{"compound": "InMn2AlSn2", "space_group": "P4mm, #99", "system": "spin-restricted", "method": "r²SCAN", "remark": "doubtful: it includes the strain energy of another functional's geometry", "energy relative to the ferromagnetic start [meV per Mn atom]": 1018}
{"compound": "Na2Mn2PAs", "space_group": "P4mm, #99", "system": "spin-restricted", "method": "AM05", "remark": "doubtful: it includes the strain energy of another functional's geometry", "energy relative to the ferromagnetic start [meV per Mn atom]": 138.3}
{"compound": "K3NaMnCl6", "space_group": "R-3c, #167", "system": "spin-restricted", "method": "r²SCAN", "remark": "doubtful: it includes the strain energy of another functional's geometry", "energy relative to the ferromagnetic start [meV per Mn atom]": 3669}
{"compound": "K2MnPI", "space_group": "Ima2", "system": "no spin", "method": "r²SCAN", "remark": "doubtful: it includes the strain energy of another functional's geometry", "energy relative to the ferromagnetic start [meV per Mn atom]": 2441}